DFT results

Task: estimate the MACE-MPA-0 (machine-learned potential) result for YbAgGe in P-62m.
Answer: bulk modulus 61 GPa

Q: What does GFN1-xTB (tight binding) give for monoclinic Si$_{3}$Ge$_{2}$C$_{3}$ in C2?
A: The bulk modulus is 142 GPa.

Task: estimate the PET-OMat-S (machine-learned potential) result for In4AlBP4As2 in P1.
Answer: bulk modulus 66 GPa

Q: What does DFT (r2SCAN) give for BaEuH2Cl2 in Imma?
A: The bulk modulus is 39 GPa.

Q: What does DFT (PBEsol) give for orthorhombic TaPt in Pmma?
A: The bulk modulus is 271 GPa.

Q: What does DFT (PBEsol) give for monoclinic CsK$_{2}$Cr$_{3}$Te$_{6}$ in C2/m?
A: The bulk modulus is 37 GPa.

Q: What does DFT (r2SCAN) give for orthorhombic CaVCrB$_{6}$ in Imm2?
A: The bulk modulus is 214 GPa.

Q: What does PET-OMAD-S (machine-learned potential) give for monoclinic NbP$_{4}$ in C2/c?
A: The bulk modulus is 124 GPa.

Q: What does PET-MAD-S 1.6 (machine-learned potential) give for trigonal Mg$_{6}$Se$_{2}$STe$_{3}$ in P31m?
A: The bulk modulus is 42 GPa.

Task: estimate the PET-MAD-S 1.6 (machine-learned potential) result for Pd2Au8Al in C2/m.
Answer: bulk modulus 123 GPa

Task: estimate the hybrid DFT (HSE06) result for monoclinic OsRuRh$_{8}$ in P2/m.
Answer: bulk modulus 313 GPa

Q: What does PET-MAD-S 1.6 (machine-learned potential) give for tetragonal Pt$_{2}$AuGa$_{2}$ in P4/mbm?
A: The bulk modulus is 149 GPa.

Q: What does DFT (PBEsol) give for Mg4SiGe in P4/mmm?
A: The bulk modulus is 55 GPa.

Q: What does PET-OMat-S (machine-learned potential) give for Pd5Zn6 in C2/m?
A: The bulk modulus is 114 GPa.

Task: estimate the rev-vdW-DF2 result for rhombohedral HfZr$_{3}$Se$_{8}$ in R$\bar{3}$m.
Answer: bulk modulus 32 GPa

Task: estimate the PET-OMAD-S (machine-learned potential) result for orthorhombic Mo$_{3}$WPt$_{4}$ in Fmm2.
Answer: bulk modulus 293 GPa

Q: What does PET-OMat-S (machine-learned potential) give for hexagonal Pd$_{3}$Ni$_{3}$GeSi$_{2}$ in P$\bar{6}$2m?
A: The bulk modulus is 173 GPa.

Task: estimate the DFT (r2SCAN) result for tetragonal Ca$_{4}$Ir$_{4}$Ga$_{2}$SiGe in I4mm.
Answer: bulk modulus 76 GPa

Task: estimate the MACE-MPA-0 (machine-learned potential) result for tetragonal TiSiC$_{2}$ in P$\bar{4}$m2.
Answer: bulk modulus 159 GPa

Task: estimate the PET-MAD-S 1.6 (machine-learned potential) result for monoclinic Tl$_{3}$SeF in P2$_{1}$/m.
Answer: bulk modulus 16 GPa

Q: What does PET-MAD-S 1.6 (machine-learned potential) give for Pt4AgCu5 in P4/mmm?
A: The bulk modulus is 167 GPa.

Q: What does PET-OMAD-S (machine-learned potential) give for tetragonal Ti$_{3}$WRu$_{2}$ in P4/mmm?
A: The bulk modulus is 198 GPa.

Q: What does DFT (r2SCAN) give for triclinic HgZnCdSSe$_{2}$ in P1?
A: The bulk modulus is 58 GPa.

Q: What does PET-MAD-S 1.6 (machine-learned potential) give for NaMg2AlS4 in I-42m?
A: The bulk modulus is 52 GPa.

Task: estimate the hybrid DFT (HSE06) result for tetragonal CaNb$_{2}$Ru$_{3}$ in P4/mmm.
Answer: bulk modulus 149 GPa

Q: What does MACE-MPA-0 (machine-learned potential) give for orthorhombic Sc$_{3}$Zr in Pmmn?
A: The bulk modulus is 52 GPa.

Q: What does MACE-MPA-0 (machine-learned potential) give for monoclinic Cr$_{4}$Fe in C2/m?
A: The bulk modulus is 203 GPa.

Task: estimate the DFT (PBEsol) result for tetragonal In$_{2}$BP$_{3}$ in I$\bar{4}$m2.
Answer: bulk modulus 87 GPa

Task: estimate the PET-OMAD-S (machine-learned potential) result for hexagonal TaMoN$_{2}$ in P$\bar{6}$m2.
Answer: bulk modulus 335 GPa

Task: estimate the PET-MAD-S 1.6 (machine-learned potential) result for Li6La2Ag7Au in Pm.
Answer: bulk modulus 47 GPa

Q: What does DFT (PBEsol) give for monoclinic Sc$_{2}$PtSn in P2$_{1}$/m?
A: The bulk modulus is 104 GPa.

Task: estimate the DFT (PBEsol) result for tetragonal ScSi$_{2}$TaO$_{8}$ in I$\bar{4}$m2.
Answer: bulk modulus 232 GPa